Simulation summary

Formula, Symmetry, System, Theory, Result
Cd2Si2P3As, C2, -, r²SCAN, E_form -0.27 eV per atom
LiGaSeS, I212121, +0.75% biaxial strain in the (001) plane, CHGNet 0.3.0 (machine-learned potential), volume per atom 22.4 A^3/atom
Rb2InBiI6, R-3, -1.2% biaxial strain in the (11-20) plane, PET-MAD-S 1.6 (machine-learned potential), energy difference ΔE with respect to the unstrained lattice -2.093 meV/atom; half-trace of the in-plane stress tensor (compression negative) -0.132 GPa
Nb4CuSn, I422, -, GGA-PBEsol, lowest optical phonon frequency at Γ (imaginary shown as negative) 89.39 1/cm